Calculated properties

atomic N adsorbed on Al/Cu-terminated η2-CuAl(001) (axes b < c < a) | rev-vdW-DF2 (remark: this method missed its lab check) | E_f (vs. NH3(g), H2(g)): 0.39 eV
a-InGaO (In:Ga = 1:1), O atom (bonded to 1 In and 2 Ga; 2.36 Å from the defect) at an O vacancy (charge +2; the missing O was bonded to 1 In and 2 Ga; nearest metals Ga at 1.9 Å, Ga at 2.1 Å, In at 2.4 Å, In at 3.4 Å and In at 3.6 Å) | HSE06 on r2SCAN geometries (remark: such values missed their lab check; a learned potential made the glass) | ¹⁷O C_Q: 6.26 MHz
amorphous Ga-Zn oxide (Ga:Zn = 1:1), 15 O atoms (those within 4 Å of the defect) at an O vacancy holding two H (charge 0; as two H on metals; the missing O was bonded to 2 Ga and 1 Zn; nearest metals Ga at 1.7 Å, Ga at 2.0 Å, Zn at 2.4 Å, Zn at 3.0 Å and Zn at 3.3 Å) | r2SCAN meta-GGA (remark: not checked against measurements; a learned potential made the glass) | average initial-state O 1s core-level binding energy shift relative to the same atoms in the defect-free structure: -0.04 eV
bare Ag(111) surface, ordered monolayer of the alkyne C12H5F17 (R-C≡CH → RCC* + ½ H2, R = 1H,1H,2H,2H-perfluorodecyl), molecules packed at 2.32 per nm², 1 to a cell | rev-vdW-DF2 (remark: this kind of calculation missed its lab check; such tilts were far too large) | chain tilt angle from the surface normal: 57 degrees
hydroxylated m-HfO2(-111) with terminal and bridging OH coverages of 2.3 and 2.3 nm⁻², surface Hf atom (bonded to 6 O, and to N of the adsorbate; 1.5 Å below the adsorbate-free surface's top heavy atom) beside the adsorbed product of the step O-H* + O-Zr(NMe2)3* → (O)2Zr(NMe2)2* + HNMe2 (earlier: Zr(NMe2)4 binds at O-H and loses NMe2 as HNMe2), adsorbate coverage of 0.76 per nm² | r2SCAN ΔSCF on r2SCAN+rVV10 geometries (remark: its lab check passed, but had no case like this; its calibration, in a metal, may not carry over; the product may have lower forms; less sure for a transition metal in a compound) | Hf 4f7/2 BE (vs. E_vac of the adsorbate-free surface, one-point calibration to experiment): 21.25 eV
splitting of surface-bound NbBr5 into adsorbed NbBr4 and one bromine adatom on the silicon-terminated (10-12) face of NbSi2 precovered with 5.2 iodine atoms per square nanometer, 1.53 nm² surface supercell | optB88-vdW//rev-vdW-DF2 (remark: the same calculation in rev-vdW-DF2 missed its lab check on clean surfaces' barriers; the saddle has no imaginary mode on a rigid slab; the surface itself rearranges; the layer rearranges into a higher form than its reference, and a lower one may exist; it binds differently on the clean surface) | transition-state energy relative to that on the clean surface, both referenced to the gas phase: 3.12 eV
amorphous SiO2 with 4.1 F per nm², ligand transfer F* + Ga(NMe2)3 → NMe2* + GaF(NMe2)2, which hands NMe2 to a top Si atom (originally bonded to 3 O and 1 F), 1.45 nm² cell | r2SCAN+rVV10 (remark: not checked against measurements; one patch of a glass that a learned potential made; the surface is metastable, as it has a lower form) | ΔE_ads before reaction (negative if bound): -1.23 eV
F transport along the coincidence interface of Ir(111) with SiO2(0001) (α-quartz, O-terminated), 13:4 lattice match, 13.9° rotation, strains of -0.4% and -0.4% in SiO2 | RPBE (remark: the same calculation in r2SCAN missed its lab check; an idealized interface; metastable, as the host can rebuild around the defect; some host atoms leave their sites in the lowest form; the defect probably lies lower away from the interface) | diffusion barrier of interstitial F along [-101]: 1.28 eV | diffusion barrier of interstitial F along [1-21]: 1.28 eV
splitting of surface-bound H2O2 into 2 surface-bound OH fragments on the (111) face of iridium already carrying 2.9 CH2CHCH2 per square nanometer, 1.03 nm² surface supercell | harmonic transition-state theory on r2SCAN+rVV10//rev-vdW-DF2 (remark: the same calculation in rev-vdW-DF2 missed its lab check on clean surfaces' barriers) | decadic logarithm of the forward rate coefficient in s⁻¹ at 200 °C: 12.2 | decadic logarithm of the forward rate coefficient in s⁻¹ at 300 °C: 12.2 | decadic logarithm of the forward rate coefficient in s⁻¹ at 400 °C: 12.3 | log10 of the reverse reaction rate per site in s⁻¹ at unit coverages and 300 °C: -12.5
bare IrO2(110), etch step *Ir + *OH + HF(g) → *Ir-F + H2O(g) (HF turning OH into H2O; once the site has reacted with 1 HF), 1.20 nm² cell | RPBE//r2SCAN+rVV10 (remark: not checked against measurements; other bonds change too) | reaction energy from the separated reactants to the adsorbed products, before desorption: -0.52 eV
diamond (carbon), substitutional Cd dopant, charge +1, spin 3/2, about Td symmetry, nucleus: C with 3 C at 1.49 Å and 1 Cd at 1.92 Å, with the most spin, mean of 4 alike | PBEsol on HSE06 geometries | A_iso(¹³C): 9.97 MHz | anisotropic ¹³C HFC A_aniso (A∥ = A_iso + 2A_aniso): 15.0 MHz | ∫(ρ↑ − ρ↓) dV over the atom's Voronoi cell: 0.375 electrons
diffusion of the pair of substitutional S and a vacancy on Al sites along the Σ5 (310)[001] symmetric tilt grain boundary in CsCl-type IrAl | DFT (PBEsol) (remark: not checked against measurements) | defect formation energy at the boundary minus that of the same defect in bulk IrAl: -2.01 eV